Calculated properties

* O/Be(0001) at -2.6% strain: r2SCAN (our DFT code, free layers: 2, k points: 12, layers: 4) ΔE_ads(O, θ = 1/4 ML) -3.83 eV, incremental adsorption energy of O from 1/4 to 1/2 ML coverage -3.41 eV, differential O adsorption energy from 1/2 to 1 ML -0.565 eV, ΔWF at 1/4 ML coverage 0.26 eV
* sample 7 of the Si/amorphous Ti0.50Si0.50 junction with Si replaced by C at site 11 of the film (neighbour shell of 7 Ti and 2 Si): r2SCAN meta-GGA volume expansion caused by the dopant -1.07 Å³, residual ΔE after dopant removal 0.0073 eV, residual volume change after dopant removal (absolute value) 2.7 Å³
* C hop via O–Si⁴⁺–O in a-SiO2 (model B, site 27, θ(Si–O–Si) = 128°, 129°): PET-MAD (a learned potential) energy difference for the hop (final minus initial) 1.26 eV, migration energy 1.93 eV
* wide sample 8 of the Si/amorphous Ti0.50Si0.50 junction with Si replaced by S at site 2 of the film (coordination shell of 5 Ti and 1 Si): a tunnelling model on r2SCAN (VASP, relaxed, force limit: 0.01) log10(ρc [Ω·cm²]) -9.11
* sulfur interstitial at site 1 (2 Ti, 3 Ge and 2 Si neighbours) in an amorphous Ti0.62(Si,Ge)0.38 contact layer on Si0.5Ge0.5 (sample 3): r2SCAN (VASP, relaxed) E_seg relative to the bulk -1.24 eV, ΔSBH for electrons -0.157 eV, volume expansion caused by the dopant 8.90 Å³
* O hopping along Si⁰-Si³⁺-NH(for O) at a Si(001)/SiO2 interface, model B (entry 54: Si-Si 2.34 Å, Si-O-Si 153°) at +2.0% strain: PET-MAD (a learned potential) defect formation energy relative to the atom in c-Si -1.05 eV, energy difference for the hop (final minus initial) 3.71 eV
* adsorbed oxygen on a single-layer Co skin on Pt(111) (slab strained by -4%): BEEF-vdW (Quantum ESPRESSO) ΔE_ads(O, θ = 1/4 ML) -2.80 eV, incremental adsorption energy of O from 1/4 to 1/2 ML coverage -2.02 eV, differential O adsorption energy from 1/2 to 1 ML -1.55 eV, ΔWF at 1/4 ML coverage 0.54 eV
* O adsorbed on monolayer Pt on Os/Ru(0001) under +6% strain: the mean of r2SCAN and BEEF-vdW ΔE_ads(O, θ = 1/4 ML) -0.884 eV, incremental adsorption energy of O from 1/4 to 1/2 ML coverage -0.556 eV, differential O adsorption energy from 1/2 to 1 ML 0.444 eV, frequency of the oxygen vibration normal to the surface at 1/4 ML coverage 410 1/cm, energy change on swapping the surface and subsurface layers under oxygen 0.017 eV per atom
* Ga_Si at the a-Ti0.50Si0.50/Si contact (sample 19, plane 2, site 4, neighbours: 1 Ti, 4 Si): r2SCAN meta-GGA volume expansion caused by the dopant 1.06 Å³, residual ΔE after dopant removal 0.0011 eV, residual volume change after dopant removal (absolute value) 0.16 Å³
* O/Ru(0001) at +10% strain: r2SCAN (our DFT code) ΔE_ads(O, θ = 1/4 ML) -3.35 eV, frequency of the oxygen vibration normal to the surface at 1/4 ML coverage 364 1/cm
* Sb-on-Si defect in atomic layer 3 (site 1, next to 4 Si atoms) of the Si/amorphous Co0.50Si0.50 junction, sample 2: HSE06 (VASP, unrelaxed) E_seg relative to the bulk -0.876 eV, ΔSBH for electrons -0.925 eV
* gas-phase (HO)3Si–OSiH3: OrbMol (a learned potential, on PBE0 structures) D(Si–O) 6.116 eV, reaction energy with atomic fluorine -0.756 eV
* Al for Si in plane 2 (site 2, with 1 Ti and 4 Si as neighbours) at a contact of amorphous Ti0.50Si0.50 on Si, sample 7: r2SCAN meta-GGA volume expansion caused by the dopant 1.99 Å³, residual ΔE after dopant removal 0.014 eV, residual volume change after dopant removal (absolute value) 2.2 Å³
* Ga hopping along Si²⁺-O-Si⁴⁺ at a Si(001)/SiO2 interface, model B (across 29: Si-O-Si 160°) with charge +1: PET-MAD (a learned potential) energy difference for the hop (final minus initial) 3.79 eV, migration energy 3.79 eV
* Ru (11-21) grain boundary with co-segregated C (interstitial position 1) and B (interstitial position 2): r2SCAN meta-GGA average segregation energy per defect -0.418 eV, grain boundary formation energy 0.381 J/m^2, excess volume ΔV/A 0.655 angstrom, grain boundary specific resistivity 0.947 fΩ m²
* Ru (11-22) GB with interstitial S (site 2) and a host vacancy (loose site): LDA (VASP, on a learned potential's structure) average segregation energy per defect -2.00 eV, grain boundary formation energy 0.245 J/m^2
* O–Si(IV)–O hopping pathway for phosphorus at the interface between Si(001) and SiO2 (structure B, around site no. 10, Si–O–Si bridges of 137° and 121°): r2SCAN (VASP, relaxed) energy difference for the hop (final minus initial) 0.553 eV, migration energy 1.59 eV
* a Σ13(134) grain boundary in Cu with C in hole 2 and C for its tight atom: PET-MAD (a learned potential) average segregation energy per defect -0.351 eV, grain boundary formation energy 0.567 J/m^2, excess volume ΔV/A 0.507 angstrom
* (20-21) ruthenium grain boundary containing an interstitial carbon impurity in cavity 1: r2SCAN (our DFT code, on a learned potential's structure, coarse mesh) average segregation energy per defect -0.953 eV, grain boundary formation energy 0.373 J/m^2
* chemisorbed oxygen on Rh/Re(0001) capped with one monolayer of Re: the mean of r2SCAN and BEEF-vdW ΔE_ads(O, θ = 1/4 ML) -3.60 eV, incremental adsorption energy of O from 1/4 to 1/2 ML coverage -3.36 eV, differential O adsorption energy from 1/2 to 1 ML -3.07 eV, frequency of the oxygen vibration normal to the surface at 1/4 ML coverage 519 1/cm, energy change on swapping the surface and subsurface layers under oxygen 0.28 eV per atom
* O/Th(111) at -4% strain: PET-MAD (a learned potential) ΔE_ads(O, θ = 1/4 ML) -6.00 eV, incremental adsorption energy of O from 1/4 to 1/2 ML coverage -6.24 eV, differential O adsorption energy from 1/2 to 1 ML -5.99 eV, frequency of the oxygen vibration normal to the surface at 1/4 ML coverage 357 1/cm
* phosphorus migration at a rough Si(001)/SiO2 interface via the Si²⁺–NH–Si⁴⁺ path, with NH substituted for O (across 6, ∠Si–O–Si = 132°): HSE06 hybrid DFT defect formation energy relative to the atom in c-Si 1.91 eV, energy difference for the hop (final minus initial) 0.554 eV, migration energy 1.68 eV
* O adsorbed on monolayer Zn on Re(0001): PET-MAD (a learned potential) ΔE_ads(O, θ = 1/4 ML) -3.18 eV, incremental adsorption energy of O from 1/4 to 1/2 ML coverage -3.03 eV, differential O adsorption energy from 1/2 to 1 ML -0.85 eV, frequency of the oxygen vibration normal to the surface at 1/4 ML coverage 377 1/cm
* Σ5(310) GB in cobalt (second configuration) containing sulfur and boron interstitials at sites 2 and 3 respectively: PET-OMATPES (a learned potential) average segregation energy per defect -1.92 eV, grain boundary formation energy -1.38 J/m^2, excess volume ΔV/A 1.10 angstrom